Task: estimate the r2SCAN result for Mg2Ru12P7 in P-6, hexagonal.
Answer: DOS at the Fermi level 0.39 per eV per atom

Task: estimate the r2SCAN result for Mg3Ag4Al in I4/mmm, tetragonal.
Answer: DOS at the Fermi level 0.21 per eV per atom